Calculated properties

CaMgSi2O6 in the amorphous state, reaction Mg-O + HF → Mg-F + H-O of one molecule with one Mg-O bond, at one 1.92 Å bond picked as typical, with the attacked Mg bonded to 4 O, and the leaving O to 1 Si, 1 Mg and 1 Ca at angles of 128° and 133° to the bond, before the molecule comes; r²SCAN+rVV10 (remark: a learned potential made the glass); attacked-Mg Bader charge: 1.68 e; Bader charge on the leaving O atom: -1.62 e